Simulation summary

RhTiSi, (100)-oriented slab, thickness ~12 Å, Nb replacing the outermost Ti atoms by PBEsol => work function Φ 3.45 eV
Rh4IrNb5(101) (P4/mmm), t_film = 11.2 Å by HSE06 => work function Φ 4.02 eV
LaO (I-43m), (110) surface, 10.5 Å film by HSEsol => work function Φ 2.33 eV
ScTi4Ir5 (P4/mmm), (110) surface, 8.3 Å film by PBEsol => work function Φ 4.35 eV
ordered CoGa0.75Al0.25(110) (P4/mmm), t_film = 4.0 Å by HSE06 (remark: doubtful) => work function Φ 4.29 eV
Mg5In (R32), (10-10) surface, 9.5 Å film by PBEsol => work function Φ 3.59 eV
SnMg7(100) (I4/mmm), t_film = 6.7 Å by HSE06 => work function Φ 3.68 eV
Ni2RhTe6(10-10) (P-31m), t_film = 11.6 Å by vdW-DF3-opt1 (remark: doubtful: the cells may differ in a second way, such as a distortion that only some of them made, so their differences needn't come from the stated change) => work function Φ 5.09 eV
Co2B(100) (I4/mcm), t_film = 7.4 Å by HISS (remark: doubtful) => work function Φ 3.48 eV
GaCuV2(010) (P21/m), t_film = 9.4 Å by HSE06 => work function Φ 3.79 eV
TaCs2I6(111) (Fm-3m), t_film = 6.6 Å by optPBE-vdW => work function Φ 3.97 eV
Al4Cu2Ti3(001) (C2/m), t_film = 13.5 Å by LDA => work function Φ 4.37 eV